Computed values

wurtzite beryllium oxide in P63mc, #186, complex of B on the Be site and Li on the Be site, charge 0, atom: B with 4 O at 1.45 to 1.53 Å, part of the defect by r²SCAN -> B Bader charge q (ground state) 2.37 e
dititanium nitride (Ti2N) in P42/mnm, #136, V_N–B complex, B coordinated by 6 Ti by r²SCAN -> partial charge on boron from Bader analysis -2.33 e, B Bader volume 16.3 Å3
BN in F-43m, Mg on B's site next to a vacancy of N, charge -2 by r²SCAN (remark: the ground state's spin is unsure) -> B Bader charge (one atom, 1.5 Å from the defect center) 0.68 e, B Bader charge averaged over 2 atoms located 1.9 Å from the center of the defect 1.40 e, N Bader charge averaged over 3 atoms located 2.3 Å from the center of the defect -2.23 e, mean Bader charge on the 2 N atoms in the lower-valued of 2 groups at 2.6 Å from the defect centre -2.17 e, net Bader charge of one nitrogen atom located 2.6 Å from the center of the defect, for the higher-valued of 2 kinds of site there -2.11 e, N Bader charge (one atom, 2.7 Å from the defect center) -2.12 e
B on Ni's site in amorphous Ni60Nb40, mean over sites by r²SCAN (remark: a learned potential made the glass) -> Bader partial charge of boron -0.89 e, Bader volume of B 10.4 Å3, local magnetic moment of B 0 μ_B, nearest-neighbor distance of B 2.05 Å
clean TiN(100) surface, B atom (in BH2; bonded to 2 H, and to N and Ti of the surface) of the adsorbed product of the step BH3 → BH2* + H*, θ = 0.86 nm⁻² by r2SCAN on r2SCAN+rVV10 geometries (remark: the product may have lower forms) -> ground-state QTAIM charge of B 1.57 e, Bader charge on core-ionised B, counting the hole's positive charge 0.01 e, screening electrons gained by the adsorbate with the core hole (Bader count, which overstates charge transfer) 1.35
niobium (Nb) in Im-3m, #229, interstitial B (B(i)) diffusion, at the top of the highest barrier on the 3D diffusion pathway, 4 Nb neighboring B by r²SCAN -> partial charge on boron from Bader analysis -1.39 e, B Bader volume 11.8 Å3
added boron atom in amorphous Ti60Ni40, in one cell, at the highest saddle of the easiest endless path, with nearby atoms Ni 1.96, Ni 2.10, Ti 2.18, Ti 2.26, Ti 2.28, Ti 2.44, Ti 2.51 Å away by r²SCAN (remark: a learned potential made the glass) -> B net atomic charge (Bader partitioning) -1.28 e, est. partial vol. of B 9.6 Å3, ΔM on B incorporation 0.28 μ_B, max. host atom displacement (Ti moves most) 0.95 Å
bare monoclinic-phase HfO2 (001) substrate, B atom (bonded to 3 F, and to O of the surface) of intact adsorbed BF3, θ = 0.95 nm⁻² by r2SCAN on r2SCAN+rVV10 geometries (remark: the surface is metastable, as it has a lower form; partly dissociated, with a bond stretched by over 18%; at best metastable, as a reacted form is lower; a bond of the surface opens) -> ground-state QTAIM charge of B 2.45 e, Bader charge on core-ionised B, counting the hole's positive charge 2.29 e, screening electrons gained by the adsorbate with the core hole (Bader count, which overstates charge transfer) 0.51
cobalt disilicide (CoSi2) in Fm-3m, #225, (111) cleavage with B occupying interstitial sites on the fracture plane, fluorite-type structure, 2.05 B per nm² (1 per 4 primitive surface cells), charge-neutral cell, cleaved between atomic planes 1.53 Å apart, Si-terminated on both sides, B on the relaxed surface after cleavage by r²SCAN -> partial charge on boron from Bader analysis -0.95 e, shortest boron-silicon distance 1.954 Å, height of boron relative to the outermost substrate atom 0.20 Å
B on Ta's site in amorphous Ta4N, mean over sites by r²SCAN (remark: a learned potential made the glass) -> Bader partial charge of boron -1.13 e, Bader volume of B 12.9 Å3, local magnetic moment of B 0 μ_B, nearest-neighbor distance of B 2.09 Å
an extra B atom in amorphous Cu50Zr50, relaxed from the largest voids, mean over sites by r²SCAN (remark: a learned potential made the glass) -> net Bader charge on B at the saddle point of the lowest-barrier jump -1.41 e, VB(B) at the TS of the lowest-Ea hop 13.9 Å3, B magnetic moment at the saddle point of the easiest hop 0 μ_B, distance between B and the closest neighboring atom at the saddle point of the lowest-barrier jump 2.06 Å